compound, symmetry, case, method, remark, result
calcium manganese sulfide Ca₂MnS₃, P3̄m1, constrained to the Ca₂MgS₃ lattice, DFT-PBEsol, -, bulk modulus B_0 65 GPa
vanadium iron aluminum carbide V₃FeAl₂C₂, P3m1, (0001) in-plane biaxial strain of -1%, SOGGA, -, calculated VBM–CBM gap 0.00 eV
Rh₂BiAsS₂, P2₁, -, TASK, -, calculated VBM–CBM gap 0.77 eV
C12H12N2Te2, P-1, +3% uniaxial strain along [001], r2SCAN+D3(BJ), -, m_e* 1.09 m_0
KMgSbBr₂Cl₄, C2, -, DFT-HSE06, -, a-axis length 6.938 Å; lattice constant b 11.74 Å; length of lattice vector c 7.081 Å; crystallographic density D_x 2.809 g cm⁻³; ⟨d_NN⟩ 2.645 Å; conventional unit cell angle β 93.54 degrees
RuOCl₂, Immm, at p = 6 GPa, vdW-DF2, -, volume per atom 17.6 Å³/atom
VSn4Te10, P-3m1, -2% uniaxial strain along [11-20], HISS, -, largest on-site spin moment 2.270 Bohr magnetons
Ir-Co-Pb compound IrCoPb₂, P4/mmm, -, DFT-HSE06, -, total magnetic moment per atom 0.59 μ_B/atom
Fe2PtPd, Pmmm, -, DFT-PBEsol, -, total magnetic moment per atom 1.62 μ_B/atom
C₆H₁₂AgN₂O₈, P1̄, -, r2SCAN+D3(BJ), -, volume per atom 9.1 Å³/atom
Pd-Tl compound Pd₄Tl₃, R3̄, -, PET-OMAD-S (machine-learned potential), -, formation enthalpy -0.19 eV/atom
calcium chromium sulfide CaCr₂S₄, P2/m, ferromagnetic alignment, GW (G0W0@r2SCAN), doubtful, calculated VBM–CBM gap 1.82 eV
ordered CoGa₀.₈Al₀.₂, P4/mmm, -, DFT-PBEsol, -, bulk modulus B_0 200 GPa
titanium tantalum carbide Ti₃TaC₃, Cmcm, (010) in-plane biaxial strain of -0.8%, GFN1-xTB (tight binding), -, energy relative to the unstrained structure 2.015 meV atom⁻¹; mean in-plane stress σ_∥ (positive = tensile) -4.007 GPa
Au5In, P4/mmm, -, PET-OMat-S (machine-learned potential), -, frequency of the lowest Γ-point optical mode (negative values denote imaginary frequencies) 34.04 cm-1
Ge3S2Te4, P3m1, at 2 GPa, DFT-HSE06, -, calculated VBM–CBM gap 0.00 eV
Cr-Pd-Au compound CrPd₃Au, C2/c, FM spin arrangement, r2SCAN-L, doubtful: it includes the strain energy of another functional's geometry, formation enthalpy -0.04 eV/atom
Ba₆Re₂N₆O, R3̄, (0001) in-plane biaxial strain of +1.6%, PET-OMat-S (machine-learned potential), -, volume per atom 23.5 Å³/atom
zinc-blende AlN, -, at p = 12 GPa, LAK, -, m_e* 0.38 m_0
Cd2SeTe, P-4m2, +2% uniaxial strain along [100], DFT-PBEsol, without LO-TO splitting, highest Γ-point phonon frequency 169 cm-1
C₆H₂Br₂N₂O, P2₁2₁2₁, at p = 2 GPa, rVV10, -, m_e* 3.52 m_0
B₂AsBi, R3m, -, revPBE0, doubtful, calculated VBM–CBM gap 1.55 eV
GaBN2, P3m1, -2% biaxial strain in the (0001) plane, DFT-PBEsol, -, a-axis length 2.816 Å; length of lattice vector c 4.815 Å; crystallographic density D_x 5.452 g cm⁻³; ⟨d_NN⟩ 1.639 Å; shortest bond length from N to its first coordination sphere 1.504 Å; longest N bond length in the first coordination shell 1.923 Å
platinum silicide PtSi₂, Pnnm, constrained to the PtGe₂ lattice, DFT (LDA), -, density of states within about 0.2 eV of the Fermi energy 0.387 states/eV per atom